- Ba4In (space group I4/m, no. 87): r²SCAN ρ_calc 4.046 g/cm3, mean nearest-neighbour distance 3.612 Å, a 11.16 Å, unit-cell parameter c 4.377 Å, In-site bond length averaged over the 8 nearest neighbours 3.612 Å